Computed values

| compound | space group | case | theory | remark | ¹¹⁵In isotropic hyperfine constant [MHz] | axial hyperfine parameter b for indium-115 (with A∥ = a + 2b) [MHz] |
|---|---|---|---|---|---|---|
| bixbyite In₂O₃ | - | Mo_In-V_In complex, charge +1, spin 1/2, on the In site with 6 O at a mean 2.18 Å and the In site with 6 O at a mean 2.19 Å, about C1 symmetry, nucleus: In with 6 O at 2.15 to 2.20 Å, 4.51 Å from the atom with the most spin | DD-PBE0 on HSE06 geometries | this charge is never the stable one; the isotropic part lacks core polarization | -21.2 | 1.14 |
| cubic InP | #216 | Se_P-V_P complex, charge +1, spin 1/2, about C1 symmetry, nucleus: In with 3 P at 2.56 to 2.62 Å and 1 In at 3.29 Å, 4.1 Å from the atom with the most spin | DD-PBE0 on HSE06 geometries | this charge is never the stable one; the isotropic part lacks core polarization | 1378 | 49.4 |